Simulation summary

pristine Ru(0001), tetrakis(tert-butoxo)hafnium adsorbed on a full inhibitor layer of (dimethylamino)trimethylsilane (bound by SiMe3(NMe2) → SiC5H14N* + ½ H2; 1.9 per nm²), at a gas pressure of 10 Pa, in a 1.57 nm² simulation cell
functional: transition-state theory on r2SCAN+rVV10
remark: not checked against measurements; with estimated vibrations
log10 of the equilibrium fractional coverage by the intact molecule, ignoring reactions (250 °C): -13.5

bare W(110), Mo(CO)6 adsorbed on a full inhibitor layer of butyltrihydroxysilane (bound by Si(nBu)(OH)3 → SiC4H11O3* + ½ H2; 5.4 per nm²), 1.48 nm² cell, gas at 10 Pa
functional: transition-state theory on r2SCAN+rVV10
remark: not checked against measurements; with estimated vibrations
log10 of the equilibrium fractional coverage by the intact molecule, ignoring reactions (250 °C): -9.3

a-Si3N4 slab terminated by NH2 (4.3 nm⁻²) and NH (4.3 nm⁻²), tricarbonyl(trimethylenemethane)ruthenium adsorbed on a full inhibitor layer of HCOOH (bound by HCOOH + NH2* → CHO2* + NH3; 4.3 per nm²), at a gas pressure of 10 Pa, in a 1.16 nm² simulation cell
functional: transition-state theory on HSE06-D3(BJ)//r2SCAN+rVV10
remark: not checked against measurements; one patch of a glass that a learned potential made; the slab has a lower form; with estimated vibrations
log10 of the equilibrium fractional coverage by the intact molecule, ignoring reactions (250 °C): -8.2

pristine Cu(111), RuO4 adsorbed on a full inhibitor layer of diethyl sulfide (bound by Et2S → C4H9S* + ½ H2; 2.7 per nm²), at a gas pressure of 10 Pa, in a 1.48 nm² simulation cell
functional: transition-state theory on rev-vdW-DF2//r2SCAN+rVV10
remark: not checked against measurements; the inhibitors move aside, over an unknown barrier; with estimated vibrations
log10 of the equilibrium fractional coverage by the intact molecule, ignoring reactions (250 °C): 0.0

a-SiO2 slab with 4.1 surface OH per nm², MoO2Cl2 adsorbed on a full inhibitor layer of (diethylamino)trimethylsilane (bound by SiMe3(NEt2) + H* → SiC3H9* + C4H11N; 2.8 per nm²), at a gas pressure of 10 Pa, in a 1.45 nm² simulation cell
functional: transition-state theory on HSE06-D3(BJ)//r2SCAN+rVV10
remark: not checked against measurements; one patch of a glass that a learned potential made; the slab has a lower form; with estimated vibrations
log10 of the equilibrium fractional coverage by the intact molecule, ignoring reactions (400 °C): -8.8

model native oxide of Mo: a-MoO3, 4.1 OH nm⁻², tetrakis(dimethylamido)hafnium adsorbed on a full inhibitor layer of ethanol (bound by EtOH + OH* → C2H5O* + H2O; 3.4 per nm²), less one molecule per cell,, at a gas pressure of 10 Pa, in a 1.46 nm² simulation cell
functional: transition-state theory on rev-vdW-DF2//r2SCAN+rVV10
remark: not checked against measurements; a structure isn't fully relaxed; its electronic state is in doubt; one patch of a glass that a learned potential made; with estimated vibrations
log10 of the equilibrium fractional coverage by the intact molecule, ignoring reactions (250 °C): -0.5

bare Mo(110), MoO2Cl2 adsorbed on a full inhibitor layer of acetic acid (bound by AcOH → C2H3O* + O* + ½ H2; 3.9 per nm²), less one molecule per cell,, 1.54 nm² cell, gas at 10 Pa
functional: transition-state theory on optB88-vdW//r2SCAN+rVV10
remark: not checked against measurements; with estimated vibrations
log10 of the equilibrium fractional coverage by the intact molecule, ignoring reactions (400 °C): 0.0

clean TiN(100) surface, bis(tert-butylimido)bis(dimethylamido)molybdenum adsorbed on a full inhibitor layer of ethanol (bound by EtOH → C2H5O* + ½ H2; 6.7 per nm²), at a gas pressure of 10 Pa, in a 1.78 nm² simulation cell
functional: transition-state theory on rev-vdW-DF2//r2SCAN+rVV10
remark: not checked against measurements; with estimated vibrations
log10 of the equilibrium fractional coverage by the intact molecule, ignoring reactions (250 °C): -11.3

a-Al2O3 slab with 7.2 surface OH per nm², WCl5 adsorbed on a full inhibitor layer of acetylacetone (enol) (bound by Hacac + OH* → C5H7O2* + H2O; 3.6 per nm²), less one molecule per cell,, at a gas pressure of 10 Pa, in a 1.11 nm² simulation cell
functional: transition-state theory on r2SCAN+rVV10
remark: not checked against measurements; one patch of a glass that a learned potential made; the slab has a lower form; with estimated vibrations
log10 of the equilibrium fractional coverage by the intact molecule, ignoring reactions (400 °C): -5.6

a-HfO2 slab with 6.7 surface OH per nm², tetrakis(ethylmethylamido)hafnium adsorbed on a full inhibitor layer of butylphosphonic acid (bound by BuPO3H2 + OH* → PC4H10O3* + H2O; 3.3 per nm²), less one molecule per cell,, at a gas pressure of 10 Pa, in a 1.19 nm² simulation cell
functional: transition-state theory on rev-vdW-DF2//r2SCAN+rVV10
remark: not checked against measurements; one patch of a glass that a learned potential made; with estimated vibrations
log10 of the equilibrium fractional coverage by the intact molecule, ignoring reactions (250 °C): -5.3